Computed values

Ni$_{3}$PtSi$_{4}$ (R3, No. 146) / GGA-PBEsol / cell volume per atom: 12.0 Å³/atom